Computed values

AgGaSi₃H₂Cl₃ in C2/m
functional: hybrid DFT (HSE06)
calculated band gap Eg: 2.24 eV

NaSr₂Y₂Os₆Si₆ in Amm2
functional: DFT (r2SCAN)
volume: 21.2 Å^3/atom

CuHgBeGaTe₄ in I-4
functional: HSE06 with spin-orbit coupling
difference between the direct and fundamental band gaps (HSE06+SOC): 0.04 eV
HSE06 energy gap without minus with spin-orbit interaction: 0.27 eV

RbGaSe₃ in Cc
functional: r2SCAN+rVV10
G: 7 GPa
elastic modulus (E): 20 GPa

KAlO2 in Pna21
functional: DFT (r2SCAN)
self-trapping energy EST of a hole: 0.64 eV
self-trapped hole (STH) level above Ev: 1.85 eV

IrSbS₃ in Pnma
functional: r2SCAN+rVV10
mass density: 6.92 g/cm3
E_hull (compound itself excluded from the hull): 16 meV atom⁻¹
cohesion energy: 4.35 eV atom⁻¹

WMn₂Pt₅ in Cmmm
functional: DFT (r2SCAN)
formation enthalpy: -0.43 eV atom⁻¹

Li₃PoF in Pm-3m, H interstitial
functional: r2SCAN+rVV10, against HSE06's band edges
donor ionisation energy (EC − ED): 2.34 eV
EA − EV: 0.81 eV
deepest defect level measured from the nearest band edge: 0.81 eV
ΔE_form(H_i, q = +1) at the VBM: 1.35 eV

Sr₄La₂Bi₂Mg₃NiTa₄O₂₄ in P-1
functional: hybrid DFT (HSE06)
calculated band gap Eg: 4.64 eV

Cu₃TiO₄ in P2/m
functional: r2SCAN+U
formation enthalpy: -1.62 eV atom⁻¹

K₂MgSn in P2₁/m
functional: hybrid DFT (HSE06)
calculated band gap Eg: 0.29 eV

Au₃AsS₃ in R3c
functional: DFT (r2SCAN)
hydrogenic acceptor ionization energy EA: 179.6 meV
acceptor Bohr radius: 4.3 Å
donor level depth EC − ED (hydrogenic model): 60.5 meV
effective Bohr radius of a hydrogenic donor: 12.8 Å
static dielectric constant for point-charge screening: 9.3